DFT results

Task: estimate the MACE-MPA-0 (machine-learned potential) result for Al3Cu3Ni2 (P-6m2, #187).
Answer: elastic stiffness constant C44 42.62 GPa